Calculated properties

With PBEsol (partly with r²SCAN force constants) + T-matrix and Boltzmann transport, we obtain for Br incorporated on the C sublattice (Br_C) in 3C-SiC (F-43m) (charge state +3, free-carrier scattering neglected) (remark: the same calculation in r2SCAN missed its lab check on dopants that give free carriers; the defect's scattering is probably a little low; may not be converged in the phonon mesh; from a small supercell, whose images affect the defect strongly) a defect concentration for a 10% reduction in lattice thermal conductivity at 300 K of 1.8e+18 cm^-3 and a defect concentration for a 50% reduction in lattice thermal conductivity at 300 K of 4.5e+19 cm^-3.